| Crystal | Space group | System | Functional | Remark | Substitution energy E_sub [eV] |
|---|---|---|---|---|---|
| Mg3PAs | Pm | Al substituting for Mg (site 2 of 3), 1 in 18 | GGA-PBE | doubtful: it includes the strain energy of another functional's geometry | 1.1 |
| monoclinic ordered GeS0.5Te0.5 | Cm | Ge-site Al (site 1 of 2), substituted fraction x = 1/18 | GGA-PBE | doubtful: it includes the strain energy of another functional's geometry | -0.4 |
| Al2BAs3 | P3m1 | Ge substituting for B (site 2 of 2), 1 in 6 | GGA-PBEsol | - | -1.3 |
| A15 trivanadium silicide | Pm-3n | Si-site Sb, substituted fraction x = 1/8 | GGA-PBEsol | - | 1.1 |
| LiPdGa2 | Fm-3m | Ge substituting for Ga, 1 in 16 | AM05 | doubtful: it includes the strain energy of another functional's geometry | 0.4 |
| Ga5AlAs6 | R3 | S substituting for As (site 3 of 4), 1 in 12 | r²SCAN | - | 0.5 |
| defect chalcopyrite mercury indium selenide | - | Hg-site Al, substituted fraction x = 1/5 | PET-MAD-S 1.6 (machine-learned potential) | - | -1.7 |
| trigonal ordered Sn0.5Si0.5C | P3m1 | Sn-site Sb (site 1 of 2), substituted fraction x = 1/8 | PBE+D3(BJ) | - | 1.7 |
| sphalerite zinc(II) selenide | - | Zn-site In, substituted fraction x = 1/16 | MACE-MPA-0 (machine-learned potential) | - | 0.8 |
| trigonal Al2NP | P3m1 | P-site Ge, substituted fraction x = 1/9 | LDA | doubtful: it includes the strain energy of another functional's geometry | 2.2 |
| In2GaTe3 | P-3m1 | Ge substituting for Ga, 1 in 4 | WC | doubtful: it includes the strain energy of another functional's geometry | 0.2 |
| layered hexagonal aluminum nitride | P63/mmc | N-site S, substituted fraction x = 1/24 | GGA-PBEsol | - | 5.7 |
| tetragonal ordered LiFeP0.5As0.5 | P4mm | P-site Se, substituted fraction x = 1/4 | GGA-PBEsol | doubtful: it includes the strain energy of another functional's geometry | 0.6 |
| hexagonal TiSeTe | P-6m2 | Te-site Sb, substituted fraction x = 1/8 | rev-vdW-DF2 | - | 1.0 |
| famatinite Cu3SbS4 | I-42m | Sb-site Si, substituted fraction x = 1/4 | PET-MAD-S 1.6 (machine-learned potential) | - | -1.8 |
| rhombohedral ordered CdSn0.5Ge0.5O3 | R3 | Ge-site Sb, substituted fraction x = 1/4 | r²SCAN | doubtful: it includes the strain energy of another functional's geometry | 1.2 |
| ZnSiAsBi | R3m | Sn substituting for As, 1 in 7 | GGA-PBEsol | - | 1.3 |
| cubic ordered Si0.875Ge0.125 | P-43m | Ge-site P, substituted fraction x = 1/4 | PW91 | - | 0.2 |
| hexagonal Ni2AsBi | P-6m2 | Bi-site In, substituted fraction x = 1/8 | MACE-MPA-0 (machine-learned potential) | - | -0.2 |
| monoclinic ordered W0.5Mo0.5STe | Cm | Mo-site Al, substituted fraction x = 1/6 | rVV10 | - | 2.4 |
| trigonal Pb2SnS3 | P-3m1 | Pb-site Au, substituted fraction x = 1/8 | PET-OMat-S (machine-learned potential) | - | 1.7 |
| C15 ZrMo2 | Fd-3m | Zr-site Ta, substituted fraction x = 1/8 | PET-OMat-S (machine-learned potential) | - | 0.4 |
| SnGeSi | P3m1 | Bi substituting for Ge (next to 3 Ge and 1 Sn), 1 in 8 | LDA | doubtful: it includes the strain energy of another functional's geometry | 0.8 |
| trigonal Ga3AsSb2 | P3m1 | As-site Se, substituted fraction x = 1/4 | PET-OMat-S (machine-learned potential) | - | -0.1 |
| rhombohedral silver aluminium telluride (AgAlTe2) | R-3m | Te-site Bi, substituted fraction x = 1/14 | LDA | - | 1.1 |
| orthorhombic ordered Sn0.25Si0.75O2 | Cmmm | O-site N (next to 3 Si), substituted fraction x = 1/32 | SevenNet-0 (machine-learned potential) | - | 4.7 |
| monoclinic tantalum tetratelluride (TaTe4) | C2/c | Ta-site Ti, substituted fraction x = 1/6 | r²SCAN | doubtful: it includes the strain energy of another functional's geometry | -1.1 |
| rhombohedral GeSb2STe3 | R3m | Ge-site Bi, substituted fraction x = 1/4 | SevenNet-0 (machine-learned potential) | doubtful: it includes the strain energy of another functional's geometry | -0.2 |
| trigonal ordered Sn0.2Si0.8C | P3m1 | C-site P (site 3 of 5), substituted fraction x = 1/20 | GGA-PBE | doubtful: it includes the strain energy of another functional's geometry | 1.6 |
| wurtzite zinc telluride | - | Te-site Bi, substituted fraction x = 1/18 | GGA-PBEsol | - | 1.9 |
| briartite (Cu2FeGeS4) | - | Ge-site Sb, substituted fraction x = 1/4 | SevenNet-0 (machine-learned potential) | not the ground state | 0.7 |
| Se | Pm-3m | S substituting for Se, 1 in 64 | GGA-PBEsol | doubtful | 0.4 |